Simulation summary

PdPtS2 (I4122)
functional: LDA (VWN)
remark: doubtful: it includes the strain energy of another functional's geometry
excess enthalpy over a mechanical mixture of P42/mmc PtS and P42/mmc PdS: -0.557 meV atom⁻¹